DFT (PBEsol) run on titanium(III) oxide (No. 167), in the unit cell of In2O3 finished: mean distance to the nearest neighbour = 2.039 Å, mean distance from the Ti site to its 6 nearest neighbours = 2.159 Å
rSCAN run on WTaCSi (R3m) finished: density of states within about 0.2 eV of the Fermi level = 0.697 states/eV per atom, mean Fermi velocity = 4.340 10⁵ m/s
GLLB-SC run on LiAlSn2As4 (lithium aluminum tin arsenide) (No. 82), 3 GPa finished: hole mass (harmonic mean over directions) = 0.219 m_e
SevenNet-0 (machine-learned potential) run on Mn-Rh-Al compound Mn3Rh2Al3 (No. 187) finished: lowest optical phonon at the zone centre (negative if imaginary) = -80.46 cm⁻¹